1. otherwise H-covered Si(001) with a (2×1) reconstruction, reaction H2S(g) → SH* + H* (dissociative adsorption) at the two atoms of one dimer (bare Si and bare Si), in-plane supercell area 2.36 nm²: rev-vdW-DF2//r2SCAN+rVV10 (remark: r2SCAN+rVV10 missed its lab check on barriers) activation barrier (from the adsorbed state) 0.06 eV, transition-state energy (relative to the separated reactants) -0.62 eV, reverse barrier (from an intermediate) 1.91 eV
2. OH-terminated α-cristobalite SiO2(101) (4.9 single silanols/nm²), etch step (*O)3SiF + CH2F2(g) → (*O)2SiF2 + *OCH2F (CH2F2 breaking the Si-O back bond), 1.63 nm² slab cell: ωB97M-V//r2SCAN+rVV10 (remark: r2SCAN+rVV10 missed its lab check on barriers) activation barrier (from the adsorbed state) 2.77 eV, transition-state energy (relative to the separated reactants) 2.39 eV, reverse barrier 2.17 eV
3. 4H-SiC(0001) surface with each outermost Si atom capped by a single H, reaction Si-H* + MoOCl4 → Si-Cl* + MoHOCl3, in-plane cell area 0.98 nm²: optB88-vdW//r2SCAN+rVV10 (remark: r2SCAN+rVV10 missed its lab check on barriers; an electron probably moves on adsorption; on the hexagonally stacked one of this polytype's two terraces) activation barrier (from the adsorbed state) 1.86 eV
4. otherwise clean AlN(11-20), reaction NH2* → NH* + H* (decomposition of an adsorbed fragment; the group's H moves to a surface N atom that is three or more bonds from its site, and its N atom bonds to a surface Al atom that is two bonds from its site) at two bonded surface atoms (Al-NH2 and N-H), A_cell = 1.07 nm²: rev-vdW-DF2//r2SCAN+rVV10 (remark: r2SCAN+rVV10 missed its lab check on barriers) activation barrier 1.67 eV, reverse barrier 0.16 eV
5. otherwise clean GaAs(110), reaction AsH3(g) + CH3* → AsH2* + CH4(g) (exchange with a surface group; the molecule's H atom bonds to the surface group's C atom, and the rest of the molecule stays on the surface) at a surface Ga atom, a neighbouring As bears H, 1.35 nm² cell: ωB97M-V//r2SCAN+rVV10 (remark: not checked against measurements; the barrier may be largely the molecule's release from another site) activation barrier (from the adsorbed state) 2.10 eV, transition-state energy (relative to the separated reactants) 1.35 eV, reverse barrier (from the adsorbed products) 2.10 eV
6. OH-covered Cu2O(100) (5.6 bridging OH per nm²), a model for native Cu oxide, reaction O-H* + HfCp(NMe2)3 → O-Hf(C5H5)(NMe2)2* + HNMe2 (HfCp(NMe2)3 = (cyclopentadienyl)tris(dimethylamido)hafnium), in-plane cell area 1.43 nm²: HSE06-D3(BJ)//r2SCAN+rVV10 (remark: r2SCAN+rVV10 missed its lab check on barriers) activation barrier (from the adsorbed state) 0.27 eV, transition-state energy (relative to the separated reactants) -1.07 eV
7. amorphous Si3N4 with surface densities of 4.3 NH2 and 4.3 NH per nm², reaction N-H* + LaCp3 → N-La(C5H5)2* + CpH (LaCp3 = tris(cyclopentadienyl)lanthanum), in-plane cell area 1.16 nm²: rev-vdW-DF2//r2SCAN+rVV10 (remark: r2SCAN+rVV10 missed its lab check on barriers; crowded by its periodic images; its edge-sharing tetrahedra may be unusually reactive; one patch of a glass that a learned potential made; the slab has a lower form) activation barrier (from the adsorbed state) 0.97 eV, transition-state energy (relative to the separated reactants) -0.45 eV
8. amorphous HfO2 with 6.7 OH per nm², reaction O-H* + AsH3 → O-AsH2* + H2, 1.19 nm² cell: optB88-vdW//r2SCAN+rVV10 (remark: r2SCAN+rVV10 missed its lab check on barriers; a lower path may exist; one patch of a glass that a learned potential made) activation barrier (from the adsorbed state) 2.28 eV, transition-state energy (relative to the separated reactants) 1.74 eV
9. clean Ru(0001), reaction PhPO3H2 → C6H6O3P* + H* (by O-H scission; PhPO3H2 = phenylphosphonic acid), in-plane cell area 1.01 nm²: optB88-vdW//r2SCAN+rVV10 (remark: r2SCAN+rVV10 missed its lab check on barriers) activation barrier (from the adsorbed state) 0.29 eV, transition-state energy (relative to the separated reactants) -2.75 eV
10. pristine TiN(100), reaction [C5H4N]* + Ru(chd)(CO)3 → [C5H4N]Ru(chd)(CO)2* + CO (Ru(chd)(CO)3 = tricarbonyl(1,3-cyclohexadiene)ruthenium) at a full inhibitor layer of pyridine (bound by pyridine → C5H4N* + ½ H2; 4.5 per nm²), in-plane cell area 1.78 nm²: r2SCAN+rVV10 (remark: not checked against measurements; from a constrained structure, not a true saddle; its electronic state is in doubt) activation barrier (from the adsorbed state) 6.53 eV
11. Ge-terminated Si(001)-(2×1), clean apart from the reaction site, with Ge as the top atomic layer, reaction GaCH3* → Ga* + CH3* (decomposition of an adsorbed fragment; the group's CH3 moves to a surface Ge atom that is two bonds from its site) bridging the two atoms of one dimer (Ge and Ge), in-plane supercell area 2.36 nm²: HSE06-D3(BJ)//r2SCAN+rVV10 (remark: r2SCAN+rVV10 missed its lab check on barriers; the surface rearranged as it relaxed) activation barrier (from the start of the path) 1.02 eV, reverse barrier 1.70 eV
12. bare Mo(110), reaction W(CO)5* → W(CO)4* + CO* (further dissociation; following W(CO)6 → W(CO)5* + CO*; the grafted W is bonded to four Mo of the surface), 1.12 nm² cell: RPBE//r2SCAN+rVV10 (remark: not checked against measurements; the products lie above the transition state) activation barrier (from an intermediate) 0.30 eV, overall barrier (largest rise from any state to a later one) 0.47 eV
13. H/Ge(100)-(2×1) with H-Ge-Ge-H dimers, etch step (*Ge)2(*GeH)GeF + HF(g) + H2O(g) → (*Ge)(*GeH)GeF2 + *GeH + H2O(g) (HF breaking the Ge-Ge back bond, with H2O as the proton's relay), A_cell = 1.28 nm²: HSE06-D3(BJ)//r2SCAN+rVV10 (remark: r2SCAN+rVV10 missed its lab check on barriers) activation barrier (from the adsorbed state) 1.85 eV, transition-state energy (relative to the separated reactants) 0.87 eV, reverse barrier (from the adsorbed products) 1.09 eV
14. OH-terminated amorphous Al2O3 (7.2 OH nm⁻²), reaction O-H* + SiMe2(C2H4CF3)(NMe2) → O-SiMe2(C2H4CF3)* + HNMe2 (SiMe2(C2H4CF3)(NMe2) = (dimethylamino)dimethyl(3,3,3-trifluoropropyl)silane), in-plane cell area 1.11 nm²: ωB97M-V//r2SCAN+rVV10 (remark: r2SCAN+rVV10 missed its lab check on barriers; a higher saddle may lie on the way; one patch of a glass that a learned potential made; the saddle covers only part of the step; the slab has a lower form) activation barrier (from the adsorbed state) 0.87 eV, transition-state energy (relative to the separated reactants) -0.72 eV
15. clean W(110), reaction Hf(OiPr)4 → Hf(OiPr)3* + OiPr* (Hf(OiPr)4 = tetraisopropoxohafnium), in-plane cell area 1.48 nm²: RPBE//r2SCAN+rVV10 (remark: r2SCAN+rVV10 missed its lab check on barriers; a lower path may exist) activation barrier (from the adsorbed state) 0.33 eV, transition-state energy (relative to the separated reactants) 0.32 eV